Calculated properties

1. Ga₂GeTe (I4̄2d): r2SCAN+rVV10 computed least direct gap with spin-orbit coupling 0.60 eV
2. AuSc2NpO8 (C2/m): r²SCAN computed least direct gap with spin-orbit coupling 0.70 eV
3. TiMnIrSi (F-43m): r²SCAN computed least direct gap with spin-orbit coupling 0.75 eV
4. ReSbO₆ (P2₁/m): r²SCAN computed least direct gap with spin-orbit coupling 2.07 eV
5. Rb₃TlCr₂O₈ (P3̄m1): r²SCAN computed least direct gap with spin-orbit coupling 2.82 eV
6. RbK2NpO5 (Immm): r²SCAN computed least direct gap with spin-orbit coupling 1.04 eV
7. TlIn₅I₆ (C2/m): r2SCAN+rVV10 computed least direct gap with spin-orbit coupling 1.24 eV
8. Ca₆Te₅Se (C2/m): r2SCAN+rVV10 computed least direct gap with spin-orbit coupling 2.44 eV
9. K₄InI₅ (I4/mmm): r2SCAN+rVV10 computed least direct gap with spin-orbit coupling 2.06 eV
10. Ba₂LaBiO₆ (Fm3̄m): r²SCAN computed least direct gap with spin-orbit coupling 3.08 eV [experiment: Ba2LaBiO6 (monoclinic double perovskite, C2/m): optical gap = 1.77 eV (powder, diffuse reflectance)]
11. Rb₂Y₂SnS₆ (C2/m): r2SCAN+rVV10 computed least direct gap with spin-orbit coupling 2.11 eV
12. Na2HfSe3 (C2/m): r²SCAN computed least direct gap with spin-orbit coupling 2.11 eV
13. MgPTe₃ (R3̄): r2SCAN+rVV10 computed least direct gap with spin-orbit coupling 1.35 eV
14. Tl₂GeTe₃O₁₂ (R3̄m): r²SCAN computed least direct gap with spin-orbit coupling 2.06 eV
15. Rb₂CuIrCl₆ (P3̄m1): r2SCAN+rVV10 computed least direct gap with spin-orbit coupling 1.16 eV
16. HgInAlTe₂Se₂ (P1): r2SCAN+rVV10 computed least direct gap with spin-orbit coupling 1.15 eV
17. BaSb₂Se₄ (P2₁/c): r2SCAN+rVV10 computed least direct gap with spin-orbit coupling 1.46 eV
18. KAc2CuO5 (P4/mbm): r²SCAN computed least direct gap with spin-orbit coupling 1.46 eV
19. NH₄I (P4/nmm): r2SCAN+rVV10 computed least direct gap with spin-orbit coupling 4.03 eV
20. TlICl (I4/mmm): r2SCAN+rVV10 computed least direct gap with spin-orbit coupling 1.58 eV
21. Ag₅Au₃S₄ (P1): r²SCAN computed least direct gap with spin-orbit coupling 1.16 eV
22. ordered LiIn₀.₅Ga₀.₅Te₂ (I4̄): r2SCAN+rVV10 computed least direct gap with spin-orbit coupling 1.83 eV
23. ordered Ba₀.₇₅Ca₀.₂₅Te (P2/c): r2SCAN+rVV10 computed least direct gap with spin-orbit coupling 1.60 eV
24. Bi₂OSe₂ (Ibam): r²SCAN computed least direct gap with spin-orbit coupling 0.90 eV